{"formula": "BiCrI6", "sg": "C2", "xc": "MGGAC", "mh* (harmonic average over directions) [m_0]": 1.387, "largest atomic spin magnetic moment [μ_B]": 3.149}
{"formula": "Cd2Hg2SeTe3", "sg": "Fmm2", "xc": "r2SCAN meta-GGA", "remark": "doubtful: the gap is so narrow that the bands may be inverted", "mh* (harmonic average over directions) [m_0]": 0.059}
{"formula": "W4Se3Te5", "sg": "Cm", "xc": "r²SCAN+rVV10", "remark": "doubtful", "mh* (harmonic average over directions) [m_0]": 1.224}
{"formula": "SnZnO₂", "sg": "P2₁/m", "xc": "DFT-LDA", "mh* (harmonic average over directions) [m_0]": 1.187}